Simulation summary

compound, space group, system, functional, result
monoclinic aluminum titanate, Cc, interstitial fluorine (F_i), "the study of a defect (r²SCAN, against HSE06's band edges)", "defect formation energy for a midgap Fermi level, minimized over the allowed atomic chemical potentials 3.41 eV; fluorine interstitial defect formation energy relative to the pure element, with the Fermi level at midgap 0.45 eV"
tetragonal Hf3SiO8, I-42m, interstitial silver (Ag_i), "the study of a defect (r²SCAN, against HSE06's band edges)", "defect formation energy for a midgap Fermi level, minimized over the allowed atomic chemical potentials 5.65 eV; silver interstitial defect formation energy relative to the pure element, with the Fermi level at midgap 5.65 eV"
rhombohedral LaTlS2, R-3m, phosphorus dopant on a sulfur site (PS), "the study of a defect (r²SCAN+rVV10, against HSE06's band edges)", "defect formation energy for a midgap Fermi level, minimized over the allowed atomic chemical potentials 0.81 eV"
orthorhombic Zn2CdS3, Cmc2_1, lithium dopant on a zinc site (LiZn), "the study of a defect (r²SCAN, against HSE06's band edges, with one trapped carrier's self-interaction removed)", "defect formation energy for a midgap Fermi level, minimized over the allowed atomic chemical potentials 0.06 eV"
orthorhombic AlZnAsS, Pca2_1, copper dopant on a zinc site (CuZn), "the study of a defect (r²SCAN, against HSE06's band edges, with one trapped carrier's self-interaction removed)", "defect formation energy for a midgap Fermi level, minimized over the allowed atomic chemical potentials 0.22 eV"
rhombohedral beryllium selenide, R3m, lithium dopant on a beryllium site (LiBe), "the study of a defect (r²SCAN, against HSE06's band edges, with one trapped carrier's self-interaction removed)", "defect formation energy for a midgap Fermi level, minimized over the allowed atomic chemical potentials -0.29 eV"
cubic AlLiC, F-43m, interstitial hydrogen (H_i), "the study of a defect (r²SCAN, against HSE06's band edges)", "defect formation energy for a midgap Fermi level, minimized over the allowed atomic chemical potentials 1.38 eV"
monoclinic Ga2Ag2TeSe3, C2, interstitial hydrogen (H_i), "the study of a defect (r²SCAN+rVV10, against HSE06's band edges)", "defect formation energy for a midgap Fermi level, minimized over the allowed atomic chemical potentials 1.57 eV"
tetragonal Cd3GeTe4, I-42m, interstitial hydrogen (H_i), "the study of a defect (r²SCAN+rVV10, against HSE06's band edges, with one trapped carrier's self-interaction removed)", "defect formation energy for a midgap Fermi level, minimized over the allowed atomic chemical potentials 0.76 eV"
monoclinic KTl3Se2O6, C2/m, nitrogen dopant on an oxygen site (NO), "the study of a defect (r²SCAN, against HSE06's band edges, with one trapped carrier's self-interaction removed)", "defect formation energy for a midgap Fermi level, minimized over the allowed atomic chemical potentials 3.35 eV"
orthorhombic BeCd3Te4, Pmn2_1, interstitial hydrogen (H_i), "the study of a defect (r²SCAN+rVV10, against HSE06's band edges)", "defect formation energy for a midgap Fermi level, minimized over the allowed atomic chemical potentials 1.79 eV"
hexagonal ordered Ge0.25Si0.75C, P6_3mc, boron dopant on a carbon site (BC), "the study of a defect (r²SCAN+rVV10, against HSE06's band edges, with one trapped carrier's self-interaction removed)", "defect formation energy for a midgap Fermi level, minimized over the allowed atomic chemical potentials 1.39 eV"